Simulation summary

- In4GaAs4Sb in I-4m2: HSE06 (remark: doubtful: it includes the strain energy of another functional's geometry) E_f -0.3 eV per atom